Q: What does r2SCAN+rVV10 give for the Fe(i) defect in hexagonal BN (remark: a lower state may be missing)?
A: The unpaired electrons (charge +1) is 3, the unpaired electrons (charge 0) is 2, the local moment on the Fe atom (charge +1, in its PAW sphere) is 2.88 μB and the local moment on the Fe atom (charge 0, in its PAW sphere) is 2.07 μB.